First-principles data

An O atom (bonded to 1 In and 2 Zn; 3.27 Å from the defect) at an O vacancy holding one H (charge +1; as H on metal; the missing O was bonded to 4 Zn; nearest metals Zn at 1.9 Å, Zn at 2.0 Å, Zn at 2.1 Å, Zn at 2.7 Å and Zn at 3.4 Å) in non-crystalline In-Zn oxide of metal composition In:Zn = 1:3 was studied in r2SCAN meta-GGA (remark: such values missed their lab check; a learned potential made the glass), where its C_Q(¹⁷O) equals 3.64 MHz and its quadrupolar asymmetry parameter η<sub>Q</sub> equals 0.56.

An O atom (bonded to 2 In and 1 Ga; 3.97 Å from the defect) at an O vacancy holding two H (charge 0; as two H on metals; the missing O was bonded to 3 Ga; nearest metals Ga at 2.0 Å, Ga at 2.1 Å, Ga at 2.5 Å, Ga at 3.4 Å and In at 3.5 Å) in amorphous In-Ga oxide (In:Ga = 1:5) was studied in LAK on r2SCAN geometries (remark: such values missed their lab check; a learned potential made the glass), where its C_Q(¹⁷O) equals 4.02 MHz.

Within HSE06 on r2SCAN geometries, an O atom (bonded to 2 In and 1 Ga; 3.17 Å from the defect) at interstitial H (charge +1; as a hydroxyl; nearest metals Ga at 2.2 Å, Ga at 2.4 Å, Zn at 2.5 Å, In at 3.0 Å and In at 3.0 Å) in amorphous InGaZnO_x (In/Ga/Zn molar ratio 3/2/1) (remark: such values missed their lab check; a learned potential made the glass) is found to have a C_Q(¹⁷O) of 4.03 MHz.

Within HSE06 on r2SCAN geometries, an O atom (bonded to 3 Ga; 2.83 Å from the defect) at an O vacancy holding one H (charge -1; as H on metal; the missing O was bonded to 3 Ga; nearest metals Ga at 2.0 Å, Ga at 2.0 Å, Ga at 2.6 Å, Ga at 2.7 Å and Ga at 3.0 Å) in Ga<sub>2</sub>O<sub>3</sub> (amorphous) (remark: such values missed their lab check; a learned potential made the glass; metals trap two of the electrons) is found to have a C_Q(¹⁷O) of 5.17 MHz.

Within r2SCAN meta-GGA, an O atom (bonded to 1 In and 2 Ga; 3.66 Å from the defect) at an O vacancy with one H 2.4 Å away (charge -1; as H on metal; the missing O was bonded to 1 In and 2 Ga; the metals nearest to the vacant site are Ga at 1.3 Å, In at 1.9 Å, Ga at 2.2 Å, Ga at 3.6 Å and In at 3.6 Å) in non-crystalline In-Ga oxide of metal composition In:Ga = 1:1 (remark: such values missed their lab check; a learned potential made the glass; metals trap two of the electrons, and in HSE06 such forms are almost never as stable as charge +1) is found to have a C_Q(¹⁷O) of 4.46 MHz and a quadrupolar asymmetry parameter η<sub>Q</sub> of 0.55.

Within LAK on r2SCAN geometries, an O atom (bonded to 1 Ga and 2 Zn; 3.97 Å from the defect) at an O vacancy holding two H (charge 0; as two H on metals; the missing O was bonded to 1 Ga and 2 Zn; nearest metals Ga at 1.8 Å, Zn at 2.0 Å, Zn at 2.1 Å, Zn at 2.8 Å and Zn at 3.7 Å) in non-crystalline Ga-Zn oxide of metal composition Ga:Zn = 1:1 (remark: such values missed their lab check; a learned potential made the glass) is found to have a C_Q(¹⁷O) of 4.62 MHz.

Within HSE06 on r2SCAN geometries, an O atom (bonded to 1 In, 1 Ga and 2 Zn at 1.88 to 2.22 Å) in amorphous In-Ga-Zn oxide (In:Ga:Zn = 2:1:2) (defect-free, quenched sample 6) (remark: such values missed their lab check; a learned potential made the glass) is found to have a C_Q(¹⁷O) of -1.07 MHz.

Within HSE06 on r2SCAN geometries, an O atom (bonded to 1 Ga and 2 Zn; to 1 Ga and 3 Zn without the defect; 1.85 Å from the defect) at an O vacancy (charge +2; the missing O was bonded to 2 Ga and 2 Zn; nearest metals Zn at 2.1 Å, Ga at 2.5 Å, Ga at 2.6 Å, Ga at 2.6 Å and Zn at 2.7 Å) in non-crystalline Ga-Zn oxide of metal composition Ga:Zn = 1:2 (remark: such values missed their lab check; a learned potential made the glass) is found to have a C_Q(¹⁷O) of 5.15 MHz.

Within LAK on r2SCAN geometries, an O atom (bonded to 3 In and 1 Zn; 3.09 Å from the defect) at an O vacancy with one H 3.9 Å away (charge -1; as H on metal; the missing O was bonded to 2 In and 1 Zn; the metals nearest to the vacant site are Ga at 1.1 Å, Zn at 1.8 Å, Zn at 2.0 Å, In at 3.3 Å and Zn at 3.4 Å) in amorphous InGaZnO_x (In/Ga/Zn molar ratio 3/1/1) (remark: such values missed their lab check; a learned potential made the glass; it may ionize in a larger cell; metals trap two of the electrons, and in HSE06 such forms are almost never as stable as charge +1) is found to have a C_Q(¹⁷O) of 3.05 MHz.

An O atom (bonded to 2 In and 1 Ga; 3.91 Å from the defect) at interstitial H (charge -1; as a hydroxyl; nearest metals Zn at 2.3 Å, Zn at 2.4 Å, Zn at 2.5 Å, Zn at 2.6 Å and In at 2.8 Å) in amorphous InGaZnO_x (In/Ga/Zn molar ratio 2/1/3) was studied in HSE06 on r2SCAN geometries (remark: such values missed their lab check; a learned potential made the glass; metals trap two of the electrons, and in HSE06 such forms are almost never as stable as charge +1; includes a lasting rearrangement of the glass), where its C_Q(¹⁷O) equals 4.69 MHz.

Within LAK on r2SCAN geometries, an O atom (bonded to 3 In; 2.74 Å from the defect) at an O vacancy (charge +2; the missing O was bonded to 4 In; nearest metals In at 2.1 Å, In at 2.4 Å, In at 2.4 Å, In at 2.7 Å and In at 3.6 Å) in amorphous InGaZnO_x (In/Ga/Zn molar ratio 10/1/1) (remark: such values missed their lab check; a learned potential made the glass) is found to have a C_Q(¹⁷O) of 3.68 MHz.

Within r2SCAN meta-GGA, an O atom (bonded to 1 In, 1 Ga and 1 Zn; 3.82 Å from the defect) at an O vacancy (charge 0; the missing O was bonded to 1 In and 2 Ga; nearest metals In at 1.6 Å, Ga at 1.8 Å, Ga at 2.1 Å, In at 2.9 Å and In at 3.6 Å) in amorphous InGaZnO_x (In/Ga/Zn molar ratio 2/3/1) (remark: such values missed their lab check; a learned potential made the glass) is found to have a C_Q(¹⁷O) of 4.72 MHz and a quadrupolar asymmetry parameter η<sub>Q</sub> of 0.54.

Within r2SCAN meta-GGA, an O atom (of a hydroxyl; neighbours Ga at 1.92 Å (which has 4 O), Ga at 1.94 Å (5 O); H at 0.990 Å; 0.99 Å from the defect) at interstitial H (charge +1; as a hydroxyl; nearest metals Ga at 2.4 Å, Ga at 2.4 Å, Ga at 2.6 Å, Ga at 2.9 Å and Ga at 2.9 Å) in amorphous Ga-Zn oxide (Ga:Zn = 2:1) (remark: such values missed their lab check; a learned potential made the glass; includes a lasting rearrangement of the glass) is found to have a C_Q(¹⁷O) of 6.37 MHz and a quadrupolar asymmetry parameter η<sub>Q</sub> of 0.51.

Within HSE06 on r2SCAN geometries, an O atom (bonded to 3 Ga at 1.89 to 1.98 Å) in non-crystalline Ga-Zn oxide of metal composition Ga:Zn = 5:1 (sample 7, generated by quenching, no defect introduced) (remark: such values missed their lab check; a learned potential made the glass) is found to have a C_Q(¹⁷O) of 3.62 MHz.

Within r2SCAN meta-GGA, an O atom (bonded to 4 In; to 3 In without the defect; 3.42 Å from the defect) at interstitial H (charge -1; as H on metal; nearest metals In at 1.9 Å, In at 1.9 Å, In at 2.4 Å, In at 3.1 Å and In at 3.2 Å) in non-crystalline In-Ga oxide of metal composition In:Ga = 3:1 (remark: such values missed their lab check; a learned potential made the glass; usually not the lowest form at this charge) is found to have a C_Q(¹⁷O) of 3.40 MHz and a quadrupolar asymmetry parameter η<sub>Q</sub> of 0.74.

An O atom (bonded to 1 In and 2 Zn at 1.93 to 1.98 Å) in non-crystalline In-Zn oxide of metal composition In:Zn = 1:5 (sample 5, generated by quenching, no defect introduced) was studied in r2SCAN meta-GGA (remark: such values missed their lab check; a learned potential made the glass), where its C_Q(¹⁷O) equals -3.81 MHz and its quadrupolar asymmetry parameter η<sub>Q</sub> equals 0.69.

Within LAK on r2SCAN geometries, an O atom (bonded to 1 In and 3 Zn; 2.96 Å from the defect) at an O vacancy with one H 2.6 Å away (charge -1; as H on metal; the missing O was bonded to 2 In and 1 Zn; the metals nearest to the vacant site are Zn at 1.7 Å, In at 1.7 Å, In at 1.9 Å, In at 3.2 Å and Zn at 3.7 Å) in amorphous In-Zn oxide (In:Zn = 1:2) (remark: such values missed their lab check; a learned potential made the glass; metals trap two of the electrons, and in HSE06 such forms are almost never as stable as charge +1) is found to have a C_Q(¹⁷O) of -2.58 MHz.

Within HSE06 on r2SCAN geometries, an O atom (bonded to 2 In and 1 Ga; 3.44 Å from the defect) at an O vacancy (charge 0; the missing O was bonded to 1 In and 2 Ga; nearest metals Ga at 1.5 Å, In at 1.9 Å, Ga at 2.4 Å, In at 3.2 Å and Ga at 3.6 Å) in non-crystalline In-Ga oxide of metal composition In:Ga = 1:2 (remark: such values missed their lab check; a learned potential made the glass) is found to have a C_Q(¹⁷O) of 5.46 MHz.

An O atom (bonded to 1 In, 1 Ga and 1 Zn; 3.06 Å from the defect) at an O vacancy (charge 0; the missing O was bonded to 2 In and 1 Ga; nearest metals Ga at 1.4 Å, In at 2.0 Å, In at 2.0 Å, Ga at 3.1 Å and Zn at 3.1 Å) in a-InGaZnO<sub>4</sub> at a low density of 4.75 g/cm³ was studied in HSE06 on r2SCAN geometries (remark: such values missed their lab check; a learned potential made the glass), where its C_Q(¹⁷O) equals 5.67 MHz.

Within r2SCAN meta-GGA, an O atom (bonded to 1 In and 2 Zn; 2.91 Å from the defect) at interstitial H (charge +1; as a hydroxyl; nearest metals In at 2.6 Å, In at 2.7 Å, In at 2.8 Å, Zn at 3.0 Å and In at 3.1 Å) in non-crystalline In-Zn oxide of metal composition In:Zn = 1:1 (remark: such values missed their lab check; a learned potential made the glass) is found to have a C_Q(¹⁷O) of 4.41 MHz and a quadrupolar asymmetry parameter η<sub>Q</sub> of 0.23.

Within HSE06 on r2SCAN geometries, an O atom (bonded to 2 In and 2 Zn; to 1 In and 2 Zn without the defect; 2.65 Å from the defect) at interstitial H (charge -1; as H on metal; nearest metals Zn at 1.7 Å, In at 1.9 Å, In at 2.3 Å, In at 3.1 Å and In at 3.4 Å) in non-crystalline In-Zn oxide of metal composition In:Zn = 5:1 (remark: such values missed their lab check; a learned potential made the glass; usually not the lowest form at this charge) is found to have a C_Q(¹⁷O) of 3.98 MHz.

An O atom (bonded to 2 In and 1 Zn at 1.98 to 2.25 Å) in non-crystalline In-Zn oxide of metal composition In:Zn = 2:1 (sample 7, generated by quenching, no defect introduced) was studied in r2SCAN meta-GGA (remark: such values missed their lab check; a learned potential made the glass), where its C_Q(¹⁷O) equals 3.73 MHz and its quadrupolar asymmetry parameter η<sub>Q</sub> equals 0.50.

Within HSE06 on r2SCAN geometries, an O atom (bonded to 3 In at 2.03 to 2.14 Å) in amorphous In-Ga-Zn oxide (In:Ga:Zn = 1:4:1) (defect-free, quenched sample 6) (remark: such values missed their lab check; a learned potential made the glass) is found to have a C_Q(¹⁷O) of 5.65 MHz.

An O atom (bonded to 4 In at 2.15 to 2.28 Å) in amorphous InGaZnO_x (In/Ga/Zn molar ratio 4/1/1) (sample 7, generated by quenching, no defect introduced) was studied in HSE06 on r2SCAN geometries (remark: such values missed their lab check; a learned potential made the glass), where its C_Q(¹⁷O) equals -2.82 MHz.